Simulation summary

compound & symmetry & system & method & remark & theoretical band gap [eV] & observed \\
\hline
orthorhombic ZrSiC$_{2}$ & Pmc2$_{1}$ & - & DFT (PBEsol) & - & 0.00 & - \\
tetragonal YOI & P4/nmm & - & HSE06+D3(BJ) & - & 4.41 & - \\
36H-SiC & P3m1 & [0001]–[11-20] shear strain: +2.25% & BLYP+D3 & - & 2.01 & unstrained SiC (2H, P63mc): band gap 3.3 eV (indirect) \\
orthorhombic PdZr$_{2}$Si$_{2}$ & Immm & 4.5 GPa & DFT (LDA) & - & 0.00 & - \\
orthorhombic Pb$_{3}$O$_{4}$ & Pbam & under uniaxial strain of +1% in the [100] direction, other dimensions fixed & HSEsol+SOC & - & 1.96 & unstrained Pb3O4 (red lead, P42/mbc): band gap 2.14 eV \\
Ca5CrNi2O8 & P4/mmm & - & hybrid DFT (HSE06) & - & 0.00 & - \\
tetragonal GaZnMn$_{2}$ & I4/mmm & - & hybrid DFT (HSE06) & - & 0.00 & - \\
orthorhombic AlRuCo$_{3}$Ti$_{3}$ & C222$_{1}$ & [100]–[010] shear strain: +6.75% & BEEF-vdW & - & 0.00 & - \\
Ge3Si2C & Cm & +1% biaxial strain in the (001) plane & DFT (PBEsol) & - & 0.00 & - \\
Rb2PdH6 & Fm-3m & +0.5% biaxial strain in the (001) plane & DFT (r2SCAN) & - & 3.84 & - \\
Hf2NbVN4 & Cm & - & hybrid DFT (HSE06) & - & 0.00 & - \\
cubic SnCs$_{2}$F$_{6}$ & Fm-3m & - & GW (G0W0@r2SCAN) & - & 10.14 & - \\
tetragonal SeO$_{3}$ & P-42$_{1}$c & - & TPSSh & - & 3.80 & - \\
hexagonal Bi$_{5}$Ti$_{3}$In & P6/mmm & - & M06-SX & - & 0.00 & - \\
monoclinic C$_{6}$H$_{8}$N$_{2}$O$_{2}$ & P2$_{1}$/c & 1.5 GPa & rVV10 & - & 1.97 & - \\
hexagonal GaMn$_{6}$ZrSi$_{5}$ & P-6m2 & - & HSE12s & - & 0.00 & - \\
V2MoTe6 & C2/m & +1.5% uniaxial strain along [100], other dimensions held & r2SCAN+D3(BJ) & - & 0.00 & - \\
trigonal Co$_{2}$ScBa$_{3}$O$_{9}$ & P-3m1 & - & hybrid DFT (HSE06) & - & 0.00 & - \\
triclinic ZnMgSe$_{2}$ & P1 & - & hybrid DFT (HSE06) & - & 2.90 & - \\
hexagonal Zn$_{3}$S$_{2}$Se & P6$_{3}$mc & - & MN15-L & - & 2.51 & - \\
tetragonal PtMn$_{2}$Ti & P4/mmm & up-down-up-down spin configuration & vdW-DF-cx & - & 0.00 & - \\
monoclinic C$_{4}$H$_{10}$F$_{4}$SiS$_{2}$ & P2$_{1}$/c & - & MGGAC & - & 6.24 & - \\
Mo2Co & I4/mcm & -2.25% uniaxial strain along [110] & HSEsol & - & 0.00 & - \\
trigonal Mo$_{2}$HfSe$_{8}$ & P-3m1 & - & HSE06+D3 & - & 0.71 & - \\
cubic Al$_{4}$CoFeO$_{8}$ & F-43m & in the unit cell of CdCoAl$_{4}$O$_{8}$ & DFT (r2SCAN) & - & 0.00 & - \\
Eu4Sb2O & I4/mmm & - & HSEsol & - & 0.00 & - \\
rhombohedral Ge$_{4}$Sb$_{2}$Te$_{7}$ & - & - & hybrid DFT (HSE06) & - & 0.64 & - \\
rhombohedral GaAgSTe & R3m & - & HSE06+D3(BJ) & - & 0.84 & - \\
monoclinic Pb$_{3}$Sb$_{2}$O$_{8}$ & C2/m & under biaxial strain of -3% in the (001) plane & HLE17 & - & 2.30 & - \\
CaAgS2 & P4/mmm & - & DFT (PBEsol) & - & 0.00 & - \\
Ca2 O6 Sc1 Ta1 & Fm-3m & - & DFT (PBEsol) & doubtful: two programs disagree under PBEsol & 3.19 & - \\
NaLi2YP2 & P-3m1 & on the lattice of NaLi2AcP2 & r2SCANh & - & 1.34 & - \\